DFT results

Pd$_{9}$Cu$_{2}$Au (P4/mmm, #123) / r²SCAN / formation energy per atom -0.06 eV atom⁻¹
Mn$_{8}$Fe$_{3}$N$_{8}$ (C2/m, #12) / r²SCAN / formation energy per atom -0.42 eV atom⁻¹
Tb$_{5}$Tl$_{3}$ (I4/mcm, #140) / r²SCAN / formation energy per atom -0.43 eV atom⁻¹
Mg2CoRhSb2 (Ibam) / r²SCAN / formation energy per atom -0.41 eV atom⁻¹
Mn2Pd3Pt (Cmmm) / r²SCAN / formation energy per atom -0.47 eV atom⁻¹
YTaPt$_{2}$Sn$_{2}$ (Pmn2$_{1}$, #31) / r²SCAN / formation energy per atom -0.92 eV atom⁻¹
MnCo (Pm-3m, #221) / r²SCAN / formation energy per atom -0.12 eV atom⁻¹
Ca3Pd8Ag (R3m) / r²SCAN / formation energy per atom -0.57 eV atom⁻¹
CH$_{6}$Br$_{3}$CaN$_{3}$ (Pnma, #62) / r2SCAN+rVV10 / formation energy per atom -0.82 eV atom⁻¹
CeNi$_{2}$P$_{2}$ (I4/mmm, #139) / r²SCAN / formation energy per atom -1.07 eV atom⁻¹
Y2AgIn3 (P3m1) / r²SCAN / formation energy per atom -0.57 eV atom⁻¹
NpV$_{2}$PoO$_{8}$ (Cm, #8) / r2SCAN+U / formation energy per atom -2.38 eV atom⁻¹
Sr$_{2}$Ca (Cmcm, #63) / r²SCAN / formation energy per atom -0.01 eV atom⁻¹
AcGaZrO$_{5}$ (C2/c, #15) / r²SCAN / formation energy per atom -3.24 eV atom⁻¹
V$_{17}$Mn$_{3}$Si$_{12}$ (Amm2, #38) / r²SCAN / formation energy per atom -0.58 eV atom⁻¹
Mn3RhIr12 (P4/mmm) / r²SCAN / formation energy per atom -0.17 eV atom⁻¹